Computed values

Within r2SCAN, gallium interstitial in amorphous Si₄O₅N₂ (charge state +3, ground-state site in each structural model, averaged over models) (remark: this method missed its lab check; a learned potential made the glass) is found to have a distance from Ga to its nearest atom of 1.81 Å.

an interstitial Ga impurity in hydrogenated silicon carbonitride dielectric (amorphous SiCN:H, [H] = 21 at.%) (charge state +2, ground-state site in each structural model, averaged over models) was studied in r2SCAN (remark: this method missed its lab check; the glass is a bond-switching model; the guest binds to a flaw of the glass in some cells), where its distance from Ga to its nearest atom equals 1.71 Å.